When B2 PdCu (space group Pm3̄m) (+1.2% biaxial strain in the (001) plane) is calculated with DFT-PBE, the Fermi-surface average of v_F is 3.690 10⁵ m/s, the unscreened plasma energy averaged over polarisation directions is 5.607 eV, the basal-plane Drude plasma energy ħω_p is 5.577 eV, the free-carrier plasma energy in the c direction is 5.667 eV, the ρ × λ (directional average) is 9.875 10⁻¹⁶ Ω m² and the product of resistivity and electron mean free path in the ab plane is 9.780 10⁻¹⁶ Ω m².
When D022 VAl₃ (+1.5% uniaxial strain along [110]) is calculated with r²SCAN+D3(BJ)-ATM, the Fermi-surface average of v_F is 2.234 10⁵ m/s, the E(ε) − E(0) is 3.105 meV per atom and the stress along the uniaxial loading direction (positive for tension) is 4.536 GPa.
We ran DFT-PBE on ε-ZrH2 (space group I4/mmm) (remark: doubtful) and found that its Fermi-surface average of v_F is 4.152 10⁵ m/s.
When Ru₂GeHf (space group P4/mmm) is calculated with DFT-r2SCAN, the Fermi-surface average of v_F is 2.680 10⁵ m/s.
When SrPb (space group Cmcm) is calculated with DFT-PBEsol (remark: doubtful), the Fermi-surface average of v_F is 4.387 10⁵ m/s.
We ran DFT-PBE on L12 TiPd₃ and found that its Fermi-surface average of v_F is 2.485 10⁵ m/s.
We ran DFT-PBE on AgAl3 (space group P4/mmm) (remark: doubtful) and found that its Fermi-surface average of v_F is 9.141 10⁵ m/s.
When B2 CoAl (space group Pm-3m) (+2% uniaxial strain along [001], other dimensions held) is calculated with optB88-vdW (remark: doubtful), the Fermi-surface average of v_F is 2.793 10⁵ m/s.
We ran DFT-PBEsol on BaGe (space group Cmcm) (remark: doubtful) and found that its Fermi-surface average of v_F is 3.157 10⁵ m/s, its unscreened plasma energy averaged over polarisation directions is 2.036 eV and its ρ × λ (directional average) is 51.47 10⁻¹⁶ Ω m².
When CuSn₃ (space group P4/mmm) is calculated with DFT-PBEsol (remark: doubtful), the Fermi-surface average of v_F is 10.87 10⁵ m/s.
We ran DFT (LDA) on Heusler HfAu₂In (remark: doubtful) and found that its Fermi-surface average of v_F is 8.168 10⁵ m/s.
When Ag2CuIn (space group I-4m2) is calculated with DFT-PBEsol (remark: doubtful), the Fermi-surface average of v_F is 12.47 10⁵ m/s.